## CH3CCHC adsorbed on Co/Si-terminated CoSi2(110)
rev-vdW-DF2 results
q_ads (Bader): -2.03 e
ΔΦ upon adsorption (1 adsorbate per 1.21 nm²): -0.24 eV
maximum harmonic vibrational wavenumber of the adsorbate: 2992 cm⁻¹

## isolated neutral H–Ca atom pair, lowest state found, E(AB) − E(A) − E(B)
scalar-relativistic ωB97M-V results
remark: not checked against measurements
interaction energy at a separation of 1.2 Å: 2.893 eV
interaction energy at a separation of 1.3 Å: 1.358 eV
interaction energy at a separation of 1.4 Å: 0.236 eV
interaction energy at a separation of 1.5 Å: -0.564 eV

## monoclinic HfO2 (P2_1/c), F_O–V_O complex, O sites with 4 Hf ligands, mean bond length 2.20 Å, and 3 Hf ligands, mean bond length 2.08 Å, net spin moment 0 μB when the charge is -1 and 1 μB when it is -2
r2SCAN results
remark: a lower electronic state was found; one charge would lose its carrier to a band; such values missed their lab check
reorganisation energy λ for q = -1, starting at the q = -2 equilibrium geometry: 0.67 eV
Huang–Rhys factor for lattice relaxation after the charge-state change -2 → -1, evaluated in charge state -1: 19
accepting-mode phonon energy ħΩ for charge state -1, along the -1/-2 configuration coordinate: 25 meV
accepting-mode phonon energy ħΩ for charge state -2, along the -1/-2 configuration coordinate: 22 meV

## elementary step CH2NC(CH3)NC* + O* → CHNC(CH3)NC* + OH* on Ni(111)
optB88-vdW//rev-vdW-DF2 results
remark: the same calculation in rev-vdW-DF2 missed its lab check
ETS − EIS, with the reactants adsorbed separately as the initial state: 1.28 eV

## gas-phase silylation reaction IrCl(CO)3 + SiH4 → Ir(SiH3)(CO)3 + HCl
r2SCAN-D4//ωB97X-D3(BJ) results
remark: not checked against measurements
298 K enthalpy of the transition structure for elementary step 1 of 2 on the singlet PES relative to infinitely separated reactants: 30.1 kJ/mol

## W2N (I41/amd), Cu migration by the interstitial mechanism
r2SCAN results
remark: not checked against measurements; the host's order may not be its lowest; the ideal crystal is unstable in this method
migration energy in the (001) plane: 2.45 eV
migration barrier in all three dimensions: 2.57 eV
transition-state solution energy of Cu, highest saddle, vs. elemental bulk Cu: 6.67 eV
energy of the true interstitial relative to the lowest-energy configuration, in which it occupies a host site: 0.26 eV
migration barrier for purely interstitial diffusion, without occupying a host lattice site: 2.31 eV

## the reaction Sc(MeCp)3* → Sc(cyclo[C(CH2)CHCHCHCH])(MeCp)2* + H* on Al/Sc-terminated Al3Sc(111)
r2SCAN+rVV10//rev-vdW-DF2 results
remark: this method puts whole depositions too far uphill; a bond is so stretched that an adsorbate may be little more than its pieces
reaction energy at infinite separation of the adsorbed species: -0.32 eV

## amorphous mixed oxide of indium, gallium and zinc in the atomic proportions 2:1:1, In atom (bonded to 6 O; 3.62 Å from the defect) at interstitial H (charge +1; as a hydroxyl; nearest metals In at 2.6 Å, In at 2.8 Å, In at 2.8 Å, In at 3.0 Å and Ga at 3.1 Å)
LAK on r2SCAN geometries results
remark: such values missed their lab check, which had only other elements; a learned potential made the glass
C_Q (e²qQ/h) of ¹¹⁵In: 87 MHz

## amorphous In-Zn mixed oxide with a molar In-to-Zn ratio of 1:3, O atom (neighbours Zn at 1.95 Å (which has 4 O), Zn at 1.97 Å (4 O), Zn at 1.98 Å (4 O), Zn at 2.00 Å (5 O); 2.35 Å from the defect) at interstitial H (charge 0; as H on metal; nearest metals Zn at 1.7 Å, Zn at 1.8 Å, Zn at 2.8 Å, Zn at 2.9 Å and In at 2.9 Å)
r2SCAN results
remark: a learned potential made the glass; the structure isn't a minimum in HSE06; this form is never the stable one in HSE06
s-projected atomic spin population (PAW sphere): 0.005 electrons
p component of the local spin magnetization in the PAW sphere: 0.140 electrons

## amorphous mixed oxide of indium, gallium and zinc in the atomic proportions 2:1:2, In atom (with a share of the trapped electrons; neighbours O at 2.15, 2.19, 2.19 and 2.19 Å; nearest metal Zn at 2.76 Å; 1.76 Å from the defect) at an O vacancy (charge 0; the missing O was bonded to 1 In, 1 Ga and 1 Zn; nearest metals Zn at 1.7 Å, In at 1.8 Å, Ga at 2.4 Å, Zn at 2.9 Å and In at 3.2 Å)
r2SCAN results
remark: a learned potential made the glass
change in atomic-sphere s occupancy Δns (same atom, with the defect minus without): 0.07

## thermal ALD of TiSi on Si-terminated TiSi(210) (axes b < c < a) from TiI4, then SiH3N(CH3)2, doses: 10 Pa for 2 s then 100 Pa for 10 s, with 5 s purges
a mean-field microkinetic model on optB88-vdW//rev-vdW-DF2 (worse than guessing on published processes) results
remark: this model missed its lab check; saturation is unsure, as dense layers rebuild the surface; no growth of TiSi; that may be false, as this functional puts deposition too far uphill
net Si GPC at 100 °C: 0.00 atoms/nm²
net Ti GPC at 100 °C: 0.00 atoms/nm²
net Si GPC at 200 °C: 0.00 atoms/nm²
net Ti GPC at 200 °C: 0.00 atoms/nm²
net Si GPC at 300 °C: 0.00 atoms/nm²
net Ti GPC at 300 °C: 0.00 atoms/nm²

## Cu (Fm-3m), I trapped at a vacancy, I next to 12 Cu
r2SCAN results
remark: rough, from a coarse k-mesh
relaxation volume: 16.4 Å3